According to GGA-PBEsol, orthorhombic indium gallium nitride (InGa2N3) [Imm2] (+1% (100) biaxial strain) has an average volume per atom of 13 Å^3/atom.
At the r2SCAN meta-GGA level, Zr3TaN4 [Pmm2] shows an average volume per atom of 12 Å^3/atom.